Simulation summary

[DFT (PBEsol)] ScGaN2 (space group R-3m, rhombohedral): hole effective mass (harmonic mean over directions) = 0.644 m0
[DFT (PBEsol)] cubic SrTiO3, at 20 GPa (remark: doubtful): hole effective mass (harmonic mean over directions) = 1.041 m0
[DFT (r2SCAN)] Mo4SSeTe6 (space group Pm, monoclinic), -0.75% uniaxial strain along [010]: hole effective mass (harmonic mean over directions) = 1.974 m0
[TASK] SrCaSn2O6 (space group Imm2) (remark: doubtful): hole effective mass (harmonic mean over directions) = 1.924 m0
[DFT (PBEsol)] B1 NaBr: hole effective mass (harmonic mean over directions) = 0.956 m0
[DFT (r2SCAN)] Sr4AlVO8 (space group C2/m, monoclinic) (remark: doubtful): hole effective mass (harmonic mean over directions) = 3.541 m0
[DFT (PBE)] InGa3Al2N6 (space group P3m1, trigonal): hole effective mass (harmonic mean over directions) = 0.626 m0
[DFT (PBEsol)] Zn6S5Se (space group P3m1), -1.5% biaxial strain in the (0001) plane: hole effective mass (harmonic mean over directions) = 0.397 m0, strain energy per atom = 4.701 meV/atom, mean in-plane stress σ∥ (positive = tensile) = -2.408 GPa
[DFT (r2SCAN)] GeTiO4 (space group F-43m, cubic), on the lattice of GeSiO4 (remark: doubtful): hole effective mass (harmonic mean over directions) = 2.312 m0
[GLLB-SC] SnGeBi4Te8, free-standing 2D crystal: hole effective mass (harmonic mean over directions) = 0.690 m0
[DFT (PBE)] Li4SrSe2Br2 (space group P4/mmm, tetragonal): hole effective mass (harmonic mean over directions) = 0.859 m0
[DFT (LDA)] ZnSiN2 (space group R3m): hole effective mass (harmonic mean over directions) = 0.621 m0
[DFT (PBEsol)] LaNbO4 (space group P-4m2, tetragonal), on the lattice of YNbO4 (remark: doubtful): hole effective mass (harmonic mean over directions) = 1.144 m0
[DFT (PBE)] monoclinic ZrO2, +1.6% biaxial strain in the (100) plane (remark: doubtful): hole effective mass (harmonic mean over directions) = 4.913 m0
[DFT (PBEsol)] Y2Hf2O5Se2 (space group I4/mmm, tetragonal), at 4 GPa: hole effective mass (harmonic mean over directions) = 0.477 m0
[DFT (LDA)] Mg5S2Se2Te (space group Imm2, orthorhombic) (remark: doubtful): hole effective mass (harmonic mean over directions) = 0.531 m0
[AM05] GeO2 (space group P6422, hexagonal) (remark: doubtful): hole effective mass (harmonic mean over directions) = 3.528 m0
[BLYP] Sc2F3Cl3 (space group P-6m2, hexagonal) (remark: doubtful): hole effective mass (harmonic mean over directions) = 2.216 m0
[GLLB-SC] Pb6SeTe5 (space group C2/m, monoclinic), -1.2% biaxial strain in the (100) plane: hole effective mass (harmonic mean over directions) = 0.145 m0
[PBE+D3(BJ)] W2Mo2SSe7 (space group Cm), +1.5% biaxial strain in the (100) plane, other dimensions held: hole effective mass (harmonic mean over directions) = 0.810 m0, strain energy per atom = 6.334 meV/atom, mean in-plane stress σ∥ (positive = tensile) = 3.368 GPa
[DFT (PBEsol)] Mg10SSe8Te (space group Cm): hole effective mass (harmonic mean over directions) = 0.778 m0
[DFT (PBEsol)] MgHgSeTe (space group Pmm2, orthorhombic): hole effective mass (harmonic mean over directions) = 0.149 m0
[DFT (PBE)] hexagonal LiO, +0.5% uniaxial strain along [11-20] (remark: doubtful): hole effective mass (harmonic mean over directions) = 2.761 m0
[DFT (LDA)] Sn5Ge3O8 (space group Cm, monoclinic), at 0.5 GPa: hole effective mass (harmonic mean over directions) = 1.603 m0